Calculated properties

Task: estimate the r2SCAN+rVV10 result for bis(ethylcyclopentadienyl)ruthenium adsorbed on amorphous TiO2 film surface with an areal OH density of 4.1/nm² (1.46 nm² periodic slab model) (remark: one patch of a glass that a learned potential made).
Answer: minimum interatomic distance between Ru of the adsorbed molecule and H of the substrate surface 2.48 Å and Bader charge of the adsorbate 0.11 e

Task: estimate the r2SCAN+rVV10 result for (2,4-dimethylpentadienyl)(ethylcyclopentadienyl)ruthenium adsorbed on amorphous SiO2 with 4.1 OH per nm² (1.45 nm² cell) (remark: one patch of a glass that a learned potential made; the slab has a lower form).
Answer: minimum interatomic distance between Ru of the adsorbed molecule and H of the substrate surface 2.57 Å and Bader charge of the adsorbate 0.09 e

Task: estimate the r2SCAN+rVV10 result for RuO4 adsorbed on (0001) face of 4H-SiC with a single hydrogen atom on every outermost silicon (0.98 nm² periodic slab model) (remark: on the hexagonally stacked one of this polytype's two terraces).
Answer: minimum interatomic distance between Ru of the adsorbed molecule and H of the substrate surface 3.23 Å and Bader charge of the adsorbate -0.05 e